{"compound": "Ba2Pd4AuGe3", "space_group": "P-4m2, #115", "method": "DFT (r2SCAN)", "wavelength of the dip in R(λ) [nm]": 450, "reflectance R(λ_dip) [%]": 34}
{"compound": "CaY6Te8", "space_group": "Fm-3m, #225", "method": "r²SCAN+rVV10", "remark": "metallic, and in good metals electrons carry most of the heat", "B/G": 1.74, "compressional wave velocity [km/s]": 4.22, "speed of sound (transverse waves) [km/s]": 2.41, "vm [km/s]": 2.68, "T_Debye [K]": 254, "κph,min [W/(m K)]": 0.51}
{"compound": "SbO(AsO4)", "space_group": "P212121, #19", "method": "DFT (r2SCAN)", "occupation n_5s per Sb atom": 0.7, "band center ε_5s − E_VBM of occupied Sb states [eV]": -8.63, "occupation n_5p per Sb atom": 1.1, "band center ε_5p − E_VBM of occupied Sb states [eV]": -5.21, "occupation n_4s per As atom": 0.5, "band center ε_4s − E_VBM of occupied As states [eV]": -9.15}
{"compound": "Cs2Zr7CCl18", "space_group": "R-3, #148", "method": "r²SCAN+rVV10", "E_above_hull [meV/atom]": 1, "cohesive energy Ec [eV/atom]": 4.85, "density [g/cm3]": 3.76}
{"compound": "Sm2SeO6", "space_group": "P21/c", "method": "DFT (r2SCAN)", "formation energy from the elements [eV/atom]": -2.50}
{"compound": "ZrRuAl3", "space_group": "Pm-3m, #221", "method": "DFT (r2SCAN)", "formation energy from the elements [eV/atom]": -0.63}
{"compound": "alpha-SnS", "space_group": "Pnma", "system": "119Sn Mössbauer spectrum", "method": "r²SCAN+rVV10", "Sn Mössbauer isomer shift with respect to CaSnO3 or SnO2 [mm/s]": 3.32, "Sn quadrupole splitting [mm/s]": 1.02, "principal component of the electric field gradient at the tin site [×10²¹ V/m²]": -12.1, "Sn-site field-gradient asymmetry parameter": 0.32}
{"compound": "Hf6CN2", "space_group": "P-31m, #162", "method": "DFT (r2SCAN)", "bulk modulus [GPa]": 172}
{"compound": "La2MgZn3", "space_group": "P-3m1, #164", "method": "DFT (r2SCAN)", "L* (CIELAB colour)": 84, "a* coordinate in CIELAB color space": 0.00, "CIE b*": 4, "C*ab": 4}
{"compound": "Ti4CrBi2", "space_group": "I4/mcm", "method": "DFT (r2SCAN)", "bulk modulus [GPa]": 72}
{"compound": "MgIn2Sn", "space_group": "P4mm, #99", "method": "DFT (r2SCAN)", "mean Bader basin volume V_Bader of Mg [Å3]": 8.2, "mean Bader basin volume V_Bader of In [Å3]": 29.0, "mean Bader basin volume V_Bader of Sn [Å3]": 33.9}
{"compound": "LaAg3", "space_group": "P63/mmc", "method": "DFT (r2SCAN)", "V/N [Å³/atom]": 23.2}